r²SCAN run on YAl3N4 in Cm, monoclinic, substitutional Li impurity at the Al site, an ordered alloy, on the 2a site with 4 N neighbours at a mean 1.95 Å finished: nearest-neighbour distance dNN of Li (neighbour: N), charge 0 = 1.95 Å, lithium displacement from the lattice site in the 0 charge state = 0.47 Å